Calculations on Ba2Zn15Al2 (space group R-3m) with r2SCAN yield a reflectance at 450 nm of 74 %, a reflectance at 550 nm of 74 %, a reflectance at 633 nm of 73 % and a reflectance at 650 nm of 72 %.

With r2SCAN, we obtain for CuZn13 (space group C2/m) a reflectance at 450 nm of 81 %, a reflectance at 550 nm of 80 %, a reflectance at 633 nm of 80 % and a reflectance at 650 nm of 80 %.

With r2SCAN, we obtain for CaMg2Ag2Sn2 (space group R-3m) a reflectance at 450 nm of 53 %, a reflectance at 550 nm of 47 %, a reflectance at 633 nm of 51 % and a reflectance at 650 nm of 50 %.

Calculations on Nb2Au (space group P4/nmm) with r2SCAN yield a reflectance at 450 nm of 56 %, a reflectance at 550 nm of 56 %, a reflectance at 633 nm of 60 % and a reflectance at 650 nm of 61 %.

Calculations on Ca2RuGaN (space group P4/mmm) with r2SCAN yield a reflectance at 450 nm of 67 %, a reflectance at 550 nm of 68 %, a reflectance at 633 nm of 65 % and a reflectance at 650 nm of 65 %.

With r2SCAN, we obtain for Ca4CuIn12 (space group Im-3m) a reflectance at 450 nm of 75 %, a reflectance at 550 nm of 80 %, a reflectance at 633 nm of 80 % and a reflectance at 650 nm of 80 %.

With r2SCAN, we obtain for Y4Mg3Al (space group R-3m) a reflectance at 450 nm of 55 %, a reflectance at 550 nm of 53 %, a reflectance at 633 nm of 52 % and a reflectance at 650 nm of 52 %.

With r2SCAN, we obtain for Ti6CN5 (space group C2/m) a reflectance at 450 nm of 23 %, a reflectance at 550 nm of 37 %, a reflectance at 633 nm of 74 % and a reflectance at 650 nm of 77 %.